Simulation summary

| formula | symmetry | system | functional | remark | result |
|---|---|---|---|---|---|
| Au1 Br6 Cu1 | R-3 | - | DFT (r2SCAN) | - | mean atomic volume 26.9 A^3/atom |
| Au1 F4 Pt1 | C2/m | - | SevenNet-0 (machine-learned potential) | - | lowest ω_opt(Γ) (< 0 if imaginary) 59.59 cm-1 |
| Pb1 Se1 Te1 Zn1 | P3m1 | - | PBEsol+D3(BJ) | - | hole eff. mass (directional harmonic avg.) 0.335 m_e |
| Al2 Cu1 Ir1 | Cmme | at a pressure of 6 GPa | r2SCAN+SOC | - | mean atomic volume 12.9 A^3/atom |
| CsAuHgSe2 | Cmme | - | hybrid DFT (HSE06) | - | calculated Eg 2.03 eV |
| Ta3SnC | Cmcm | - | MACE-MPA-0 (machine-learned potential) | - | VRH shear modulus G 70.15 GPa; E_VRH 186.5 GPa; Poisson's ratio (Hill) 0.329; polycrystalline longitudinal sound velocity 4.441 km s⁻¹; polycrystalline shear wave velocity 2.241 km s⁻¹; elastic-constant Debye temperature TD 296.8 K |
| Ag1 Cd1 Y2 | P4/mmm | ε_biax = +1.2% in the (001) plane | DFT (r2SCAN) | - | calculated Eg 0.00 eV |
| Hg1 Pb2 Se1 Te2 | Imm2 | - | DFT (PBEsol) | - | formation energy -0.27 eV/atom |
| Mo8 Ta1 | I4/mmm | - | SevenNet-0 (machine-learned potential) | - | elastic stiffness constant C44 24.34 GPa; Poisson's ratio (Hill) 0.436; polycrystalline longitudinal sound velocity 5.066 km s⁻¹; polycrystalline shear wave velocity 1.704 km s⁻¹; elastic-constant Debye temperature TD 228.1 K |
| C18H14O2Se2 | P-1 | - | DFT (LDA) | doubtful | average electron effective mass 1.29 m_e |
| Au3 Cu3 Pt2 | Pm | Pm ordering, 43% unlike pairs | DFT (LDA) | doubtful: it includes the strain energy of another functional's geometry | energy difference ΔE with respect to the P2/m arrangement having 67% dissimilar-atom pairs 69.81 meV atom⁻¹ |
| Ge1 Ru3 Si2 Zr3 | P-6 | - | DFT (r2SCAN) | - | ρ 8.109 g/cm³; avg. NN distance rNN 2.579 Å |